Calculated properties

When PdTi$_3$O$_8$ [Pmmm] is calculated with HSE, the total magnetic moment per atom is 0.00 μB per atom. When Ti$_6$IrCu [I4/mmm] is calculated with r²SCAN, the total magnetic moment per atom is 0.86 μB per atom. We ran r²SCAN on Ti$_{17}$CrAl$_6$ [Amm2] and found that its total magnetic moment per atom is 0.00 μB per atom. We ran r²SCAN on Ca2FeRh4B4 [Fmmm] and found that its total magnetic moment per atom is 0.00 μB per atom.